DFT results

the gas-phase protolysis Zn(C2H5)2 + (CH3)3CNH2 → Zn((CH3)3CNH)(C2H5) + C2H6 | PBE0-D3(BJ)//ωB97X-D3(BJ) | enthalpy change from reactants to products at 298 K: -48.9 kJ mol⁻¹